Computed values

Cu3Au-type TiIr3, (111) surface, 11.1 Å thick layer
functional: OFR2
density of states within about 0.2 eV of the Fermi level: 0.995 states/eV per atom

YInBi2 (P4/mmm)
functional: DFT (LDA)
density of states within about 0.2 eV of the Fermi level: 0.548 states/eV per atom
mean Fermi velocity: 6.705 10⁵ m/s

Cu2GeTe3 (Imm2), (010) surface, 12.6 Å film
functional: GAM
density of states within about 0.2 eV of the Fermi level: 0.160 states/eV per atom

Ti3N (R-3c), (10-10) surface, 4.4 Å film
functional: DFT-r2SCAN
density of states within about 0.2 eV of the Fermi level: 0.833 states/eV per atom

RbKPt2O4 (Amm2), (010) surface, 11.8 Å thick layer
functional: r2SCAN+rVV10
density of states within about 0.2 eV of the Fermi level: 0.526 states/eV per atom

TiAg2Cu3Al4 (Cm)
functional: DFT-PBEsol
density of states within about 0.2 eV of the Fermi level: 0.526 states/eV per atom
shear modulus (Hill average): 28.92 GPa
Young's modulus (Hill average): 79.83 GPa
Poisson's ratio (Hill average): 0.380
longitudinal speed of sound in a polycrystal: 4.900 km/s
transverse speed of sound in a polycrystal: 2.156 km/s

WRh5 (P-62m), (10-10) surface, 16.3 Å thick layer
functional: rMS-RPBEl
density of states within about 0.2 eV of the Fermi level: 1.197 states/eV per atom

CrB-type YGe, (100) surface, 4.2 Å thick layer
functional: optPBE-vdW
density of states within about 0.2 eV of the Fermi level: 0.637 states/eV per atom

Ir8Ni (I4/mmm), (110) surface, 11.4 Å film
functional: N12
density of states within about 0.2 eV of the Fermi level: 1.308 states/eV per atom

AuAl (Pnma), (010) surface, 3.5 Å film
functional: DFT-PBEsol
remark: doubtful
density of states within about 0.2 eV of the Fermi level: 0.461 states/eV per atom

Rh5AgIn4 (P4/mmm), (101) surface, 6.2 Å thick layer
functional: DFT-HSE06
density of states within about 0.2 eV of the Fermi level: 0.371 states/eV per atom

SrRuP (P4/nmm), (100) surface, 6.0 Å thick layer
functional: r2SCAN+SOC
density of states within about 0.2 eV of the Fermi level: 0.752 states/eV per atom

La5FeAg2, (010) surface slab, film thickness ~12 Å, plane indexed on the ordered lattice
functional: DFT-r2SCAN
density of states within about 0.2 eV of the Fermi level: 0.899 states/eV per atom

LaZnAl (Imm2), (100) surface, 6.9 Å thick layer
functional: DFT-HSE06
density of states within about 0.2 eV of the Fermi level: 0.670 states/eV per atom

Fe2Co3, (0001) surface slab, ~8 Å slab cut parallel to {111} of the cubic parent structure, with Pd occupying the outermost Co sites
functional: WC
density of states within about 0.2 eV of the Fermi level: 0.795 states/eV per atom
spin polarisation near the Fermi level: -73.19 %
largest spin moment on one atom: 2.832 μB

RhPdZnGa (F-43m), (110) surface, 4.2 Å film
functional: DFT-HSE06
density of states within about 0.2 eV of the Fermi level: 0.320 states/eV per atom